Compound & Symmetry & System & Theory & Remark & Result \\
\hline
α-cristobalite SiO2 & P41212 & +3.6% biaxial strain in the (001) plane, other dimensions held & GGA-PBEsol & - & mean nearest-neighbour (NN) spacing 1.619 Å; minimum distance from Si to its nearest neighbors 1.619 Å; maximum distance from Si to its first-shell neighbors 1.619 Å \\
PtPdSe2S2 & - & 2D slab, under an in-plane biaxial strain of -0.8% & GGA-PBE & - & mean nearest-neighbour (NN) spacing 2.298 Å; out-of-plane distance between the outermost atoms 6.184 Å; minimum distance from S to its nearest neighbors 2.284 Å; maximum distance from S to its first-shell neighbors 2.354 Å \\
Al3B5As8 & Cm & +2% (010) biaxial strain, out-of-plane dimension fixed & r²SCAN & - & mean nearest-neighbour (NN) spacing 2.096 Å; minimum distance from Al to its nearest neighbors 2.201 Å; maximum distance from Al to its first-shell neighbors 2.538 Å \\
Ti2CN & R-3m & keeping the Hf2CN lattice & GGA-PBE & - & mean nearest-neighbour (NN) spacing 2.289 Å; mean distance between the titanium site and the 6 closest atoms 2.297 Å \\
Ti4Nb3Al9 intermetallic & P4/mmm & -3% (001) biaxial strain, out-of-plane dimension fixed & GGA-PBEsol & - & mean nearest-neighbour (NN) spacing 2.715 Å; minimum distance from Ti to its nearest neighbors 2.715 Å; maximum distance from Ti to its first-shell neighbors 2.799 Å \\
alpha-zirconium & - & strained +3.38% in shear between [0001] and [1-100] & GGA-PBE & - & mean nearest-neighbour (NN) spacing 3.140 Å; minimum distance from Zr to its nearest neighbors 3.140 Å; maximum distance from Zr to its first-shell neighbors 3.243 Å \\
Zr3SiO8 & R-3m & keeping the Zr3TiO8 lattice & GGA-PBEsol & - & mean nearest-neighbour (NN) spacing 2.068 Å; mean distance between the silicon site and the 8 closest atoms 2.035 Å \\
Li2Ni3SbO8 & R-3m & +4.5% (0001) biaxial strain, out-of-plane dimension fixed & GGA-PBEsol & - & mean nearest-neighbour (NN) spacing 2.000 Å; minimum distance from Sb to its nearest neighbors 2.023 Å; maximum distance from Sb to its first-shell neighbors 2.023 Å \\
NaHgP & P63mc & on the lattice of NaSnP & GGA-PBEsol & - & mean nearest-neighbour (NN) spacing 2.642 Å; mean distance between the mercury site and the 3 closest atoms 2.439 Å \\
Sc5N4P & C2/m & -1.5% strain along [010], no Poisson relaxation & GGA-PBE & - & mean nearest-neighbour (NN) spacing 2.233 Å; minimum distance from P to its nearest neighbors 2.534 Å; maximum distance from P to its first-shell neighbors 2.556 Å \\
In3Ga2P3As2 & Imm2 & +1% (001) biaxial strain, out-of-plane dimension fixed & GGA-PBEsol & - & mean nearest-neighbour (NN) spacing 2.492 Å; minimum distance from In to its nearest neighbors 2.551 Å; maximum distance from In to its first-shell neighbors 2.617 Å \\
ordered Ge1.5Si1.5N4 & Pm & +1.5% strain along [100], no Poisson relaxation & GGA-PBEsol & - & mean nearest-neighbour (NN) spacing 1.778 Å; minimum distance from N to its nearest neighbors 1.743 Å; maximum distance from N to its first-shell neighbors 1.861 Å \\
Ta2NbSi6 (tantalum niobium silicide) & C222 & strained +6.75% in shear between [100] and [001] & GGA-PBE & - & mean nearest-neighbour (NN) spacing 2.564 Å; minimum distance from Nb to its nearest neighbors 2.576 Å; maximum distance from Nb to its first-shell neighbors 2.852 Å \\
GeBiInTe4 & - & sheet & GGA-PBEsol & - & mean nearest-neighbour (NN) spacing 2.929 Å; out-of-plane distance between the outermost atoms 10.74 Å; unit-cell parameter a 4.229 Å; mean distance between the indium site and the 6 closest atoms 2.985 Å \\
WReSe4 (tungsten rhenium selenide) & P21/m & keeping the WReS4 lattice & rev-vdW-DF2 & - & mean nearest-neighbour (NN) spacing 2.505 Å; mean distance between the selenium site and the 3 closest atoms 2.530 Å \\
manganese selenide & Pmc21 & -3% strain along [100], no Poisson relaxation & DFT-LDA & - & mean nearest-neighbour (NN) spacing 2.377 Å; minimum distance from Se to its nearest neighbors 2.377 Å; maximum distance from Se to its first-shell neighbors 2.393 Å \\
HfVN2 (hafnium vanadium nitride) & P4/mmm & -3.6% strain along [100], no Poisson relaxation & GGA-PBE & not the ground state & mean nearest-neighbour (NN) spacing 2.154 Å; minimum distance from V to its nearest neighbors 2.154 Å; maximum distance from V to its first-shell neighbors 2.196 Å \\
HfSeTe & - & 2D slab, under an in-plane biaxial strain of +1% & GGA-PBEsol & - & mean nearest-neighbour (NN) spacing 2.726 Å; out-of-plane distance between the outermost atoms 3.304 Å; minimum distance from Te to its nearest neighbors 2.879 Å; maximum distance from Te to its first-shell neighbors 2.879 Å \\
ScTiCo4 intermetallic & F-43m & keeping the ScZrCo4 lattice & GGA-PBEsol & - & mean nearest-neighbour (NN) spacing 2.529 Å; mean distance between the titanium site and the 16 closest atoms 2.836 Å \\
sodium aurate & P-1 & keeping the NaMnO2 lattice & GGA-PBE & - & mean nearest-neighbour (NN) spacing 2.044 Å; mean distance between the gold site and the 4 closest atoms 2.004 Å \\
PtSSe & - & sheet, +2% biaxial strain in its plane & GGA-PBEsol & - & mean nearest-neighbour (NN) spacing 2.444 Å; out-of-plane distance between the outermost atoms 2.442 Å; minimum distance from Pt to its nearest neighbors 2.423 Å; maximum distance from Pt to its first-shell neighbors 2.486 Å \\
zinc sulfide & P3m1 & strained +2.25% in shear between [1-100] and [11-20] & GGA-PBE & - & mean nearest-neighbour (NN) spacing 2.352 Å; minimum distance from Zn to its nearest neighbors 2.351 Å; maximum distance from Zn to its first-shell neighbors 2.365 Å \\
Ti3Nb2C2N3 & Imm2 & -2.25% biaxial strain in the (001) plane, other dimensions held & r²SCAN & - & mean nearest-neighbour (NN) spacing 2.116 Å; minimum distance from C to its nearest neighbors 2.094 Å; maximum distance from C to its first-shell neighbors 2.163 Å \\
SnPtSe4 (tin platinum selenide) & - & 2D slab, under an in-plane biaxial strain of -1.5% & GGA-PBE & - & mean nearest-neighbour (NN) spacing 2.560 Å; out-of-plane distance between the outermost atoms 3.068 Å; minimum distance from Se to its nearest neighbors 2.530 Å; maximum distance from Se to its first-shell neighbors 2.718 Å \\